Computed values

compound; symmetry; system; method; remark; result
MgO; -; interstitial cobalt (Co_i) diffusion, charge state 0, unpaired electrons: 1; RPA+ on r2SCAN's orbitals; this method missed its lab check; migration barrier in all three dimensions 0.11 eV
triclinic Cu2ZnSnSe3S; P1, No. 1; antimony substituting for tin, Δμ at the growth limit of lowest defect ΔH_f; r2SCAN with HSE06 band edges; -; "formation energy at the VBM for charge state +1 0.31 eV; formation energy at the VBM for charge state 0 0.86 eV; formation energy at the VBM for charge state -1 1.80 eV"
ZnSe; -; lithium-hydrogen pair (Li_Zn–H_i); HSE06; shallow levels aren't counted; "highest stable q 0 e; lowest stable charge state q_min -2 e"
MgIn8; I4/mmm; (301) surface, ending in MgIn8 over MgIn8; r2SCAN; -; WF 3.88 eV
SrAu3In3; Pmmn; (010) surface, ending in half a plane of SrAuIn over In; r2SCAN; -; scalar surface stress ½ Tr f (positive if tensile) 0.7 N/m
wurtzite GaN; P63mc; Be on Ga's site next to Ca on Ga's site; HSE06; -; "spin magnetic moment in the 0 charge state 0 Bohr magnetons; spin magnetic moment in the -1 charge state 1 Bohr magnetons; spin magnetic moment in the -2 charge state 0 Bohr magnetons"
cubic MgTiIrAl; F-43m, No. 216; hydrogen in an interstitial position, Δμ at the growth limit of lowest defect ΔH_f; r2SCAN with HSE06 band edges; -; formation energy for E_F in the middle of the band gap 1.65 eV
ZrO2; -; N migration by the vacancy mechanism, monoclinic, on O's site, paired with a vacancy of O, charge -1; RPA+ on r2SCAN's orbitals; this method missed its lab check; migration energy E_m parallel to [0 1 0] 2.79 eV
orthorhombic La6SiP4(001) surface; Cmcm, No. 63; terminated by a half layer of LaSi over La; r2SCAN+rVV10; -; "outward relaxation of surface La atoms relative to the slab center -0.05 Å; outward relaxation of surface Si atoms relative to the slab center -0.72 Å"
monoclinic CuSiF6·4H2O(111) surface; P2_1/c, No. 14; terminated by F over 2 H; r2SCAN+rVV10; -; E_surf 0.33 J m-2
face-centered cubic La(110) surface; -; terminated by La over La; r2SCAN; -; E_surf 0.81 J m-2
monoclinic BeAs2; C2/c, No. 15; oxygen substituting for arsenic, at (0.17, 0.06, 0.93), Wyckoff 8f, defect E_form minimized over allowed chemical potentials; r2SCAN with HSE06 band edges; -; "formation energy at the VBM for charge state -1 4.32 eV; formation energy at the VBM for charge state -2 5.36 eV; formation energy at the VBM for charge state -3 6.95 eV"